Computed values

Na4HClBr2 (space group P2/m) by HSE06 → average electron effective mass 0.57 mₑ
tetragonal Mg-Mn-Sn compound MgMnSn (space group P4/nmm, tetragonal), moments aligned ferromagnetically by PBEsol → unit cell dimension a 4.092 Å, cell parameter along the c axis 6.687 Å, density 5.871 g/cm³, average distance from each atom to its closest neighbor 2.739 Å
Cd7S5Se2 (space group C2/m) by HSE06 → theoretical band gap 0.69 eV
tetragonal V-Cr-Mo compound V<sub>2</sub>CrMo (space group P4/mmm, tetragonal), using the V<sub>2</sub>CrMn cell parameters by PBEsol → bulk modulus K 361 GPa
monoclinic Nb<sub>4</sub>Li<sub>4</sub>SO<sub>7</sub> (space group Cm, monoclinic), +0.75% (001) biaxial strain by r²SCAN → distance from niobium to the furthest atom in its first coordination sphere 2.430 Å, perpendicular strain ε<sub>⊥</sub> along the (001) normal -0.273 %
tetragonal potassium mercury titanium selenide (K<sub>2</sub>HgTiSe<sub>4</sub>) (space group I-42m, tetragonal) by LDA (remark: doubtful) → average electron effective mass 2.26 mₑ
trigonal titanium zirconium platinum sulfide (TiZrPtS<sub>6</sub>) (space group P3m1, trigonal), at 1 gigapascals by HSE06+D3(BJ) → theoretical band gap 0.75 eV
orthorhombic HgCu<sub>2</sub>GeSe<sub>2</sub>Te<sub>2</sub> (space group Amm2, orthorhombic), uniaxial [100] strain of +2.4% by PBEsol → V/N 25.6 A^3/atom
orthorhombic hafnium titanium phosphide (HfTi<sub>2</sub>P<sub>4</sub>) (space group Immm, orthorhombic) by SCAN+rVV10 → density of states within about 0.2 eV of the Fermi energy 0.431 states/eV per atom
monoclinic ZnLi<sub>2</sub>SiS<sub>2</sub>Te<sub>2</sub> (space group C2, monoclinic) by PBEsol → unit cell dimension a 12.99 Å, length of lattice vector b 5.645 Å, cell parameter along the c axis 5.417 Å, density 3.861 g/cm³, average distance from each atom to its closest neighbor 2.333 Å, angle β between the conventional lattice vectors a and c 112.5 °
Hf4FeZn (space group P4/mmm) by HSE06 → theoretical band gap 0.00 eV
tetragonal Cr-Ir compound Cr<sub>5</sub>Ir (space group P4/mmm, tetragonal) by PBEsol → density of states within about 0.2 eV of the Fermi energy 1.016 states/eV per atom, spin polarization near the Fermi level 6.79 %, largest local magnetic moment (spin contribution) 0.413 μ_B, element-resolved orbital moment for the most magnetic element 0.001 μ_B
monoclinic GaBr<sub>2</sub>I (space group C2/m, monoclinic), at 2 gigapascals by optB88-vdW (remark: doubtful) → harmonic mean of the directional hole effective masses 1.751 mₑ
monoclinic ordered In<sub>1.75</sub>Ga<sub>0.25</sub>AsBi (space group Pm, monoclinic), uniaxial [010] strain of +1% by PBEsol → V/N 32.2 A^3/atom
rhombohedral ordered In<sub>0.4</sub>Ga<sub>0.6</sub>As<sub>0.4</sub>Sb<sub>0.6</sub> (space group R3m, rhombohedral) by r²SCAN → density 5.496 g/cm³, average distance from each atom to its closest neighbor 2.612 Å, unit cell dimension a 4.331 Å, cell parameter along the c axis 53.22 Å, average of the 4 shortest interatomic distances from the As site 2.606 Å
monoclinic ordered CrGaSe<sub>0.5</sub>S<sub>2.5</sub> (space group Cm, monoclinic), moments aligned ferromagnetically by HSE06 → largest local magnetic moment (spin contribution) 3.097 μ_B